HSEsol gives the (110) surface plane of Fe5Si [No. 123] (7.9 Å film) (remark: doubtful: it includes the strain energy of another functional's geometry) a surface energy per unit area of 2.06 J/m².

HSE06 gives Mg2Sc2Ag3 [No. 166] a density of states within about 0.2 eV of the Fermi energy of 0.419 states/eV per atom.

GAM gives Ba substituting for Cs (site 2 of 2) in CsFeF4 [P4/nmm] (1 in 4) (remark: not the ground state; doubtful: the cell's symmetry or starting geometry may have kept it from a lower structure) a substitutional energy of -3.24 eV.

HSE06 predicts that the (111) surface of VRu3 [Pm-3m] (13.0 Å film) has a work function of 4.72 eV.

WC predicts that a neutral Zr-on-Ga antisite in ZrRuCoGa [F-43m] (32-atom cell) has a density of states within about 0.4 eV of the Fermi energy of 0.407 states/eV per atom.

HISS+SOC gives a thin film exposing the (100) face of Ba3AuAg3 (about 11 Å thick (on the ordered crystal's own axes), with Zn for the outermost Ag) a calculated band gap E_g of 0.00 eV.

LDA predicts that a thin film exposing the (001) face of RuIr3Co (about 10 Å thick (on the ordered crystal's own axes)) has a work function of 5.39 eV.

HSE06 gives the neutral Hg_i defect in BeCdHg6Se8 [No. 111] (32-atom cell, from the pure elements) (remark: doubtful: it includes the strain energy of another functional's geometry) a defect formation enthalpy ΔH_f of 2.21 eV.